Within PBE, HfTi2CN2 (I4mm) is found to have an E_f of -1.49 eV atom⁻¹.

CdZn3S4 (P3m1) was studied in MACE-MPA-0 (machine-learned potential), where its E_f equals -0.75 eV atom⁻¹.

Within PBEsol, delta-MgB2H8 (+1% biaxial strain parallel to (100), zero out-of-plane strain) is found to have a calculated band gap of 5.17 eV.

SnSi7C8 (P3m1) was studied in SevenNet-0 (machine-learned potential), where its shear modulus (VRH average) equals 109.3 GPa, its E_Hill equals 275.6 GPa, its elastic constant C11 equals 334.6 GPa, its elastic constant C12 equals 121.2 GPa, its elastic constant C13 equals 105.8 GPa and its elastic constant C33 equals 400.0 GPa.

Within LDA, AgBiO2 (P4mm) (remark: doubtful: it includes the strain energy of another functional's geometry) is found to have an E_f of -0.78 eV atom⁻¹.

Within PBE+D3(BJ), Ga3Al4As7 (R3m) (R3m-ordered, unlike-pair fraction 43%) (remark: doubtful: it includes the strain energy of another functional's geometry) is found to have an E_f of -0.35 eV atom⁻¹.

In experiments on unstrained NiPt (disordered, Fm-3m), the saturation moment per atom is 0.25 μB (disordered, vibrating sample magnetometer). Within LDA, NiPt (R-3m) ((0001) in-plane biaxial strain of -1%) is found to have a magnetization M of 0.48 μ_B/atom.

Within GFN1-xTB (tight binding), CuPt-type InGaP2 ((0001) in-plane biaxial strain of +1.5%) is found to have an energy difference ΔE with respect to the unstrained lattice of 4.424 meV/atom and a mean in-plane stress σ∥ (positive = tensile) of 1.927 GPa.

As measured, GeS (orthorhombic, Pnma) has a formation enthalpy of -69 kJ/mol. Within SCAN, rock-salt GeS (Fm-3m) is found to have an E_f of -0.23 eV atom⁻¹.

Within PBEsol, an ultrathin sheet of ZrNBr is found to have a harmonic average of the effective mass of holes over crystal directions of 1.593 mₑ.

Within PBEsol, HfSi3O8 (P3m1) (remark: doubtful) is found to have a harmonic average of the effective mass of holes over crystal directions of 1.600 mₑ.

InGa3Te2Se2 (P3m1) ((0001) in-plane biaxial strain of -0.8%) was studied in HSE06@PBE, where its calculated smallest valence-to-conduction band gap at the same k-point equals 1.050 eV.

Ga4AlP5 (R3m) (+6.75% [11-20]/[1-100] shear strain) was studied in r²SCAN, where its mean nearest-neighbour distance equals 2.335 Å, its shortest center-to-vertex distance in the Al coordination polyhedron equals 2.337 Å and its maximum first-shell bond length around aluminum equals 2.388 Å.

Within PW91, MoRu2Al (Fm-3m) is found to have an E_f of -0.31 eV atom⁻¹.

Al4SbP3 (P-43m) was studied in MACE-MPA-0+D3(BJ) (machine-learned potential) (remark: without LO-TO splitting), where its top zone-centre optical mode equals 401 1/cm.

Within LAK, Cs2Pt3S2Se2 (Fmm2) is found to have a CBM effective mass of 0.93 mₑ.